Simulation summary

When a (111)-oriented Co₂CaB₂ surface (space group Fddd) (slab: large) is calculated with RPBE, the hydrogen adsorption energy calculated with the RPBE functional is -0.74 eV, the nitrogen adsorption energy calculated with the RPBE functional is -1.28 eV and the difference in energy of adsorption (H minus N) at the GGA-RPBE level is 0.54 eV.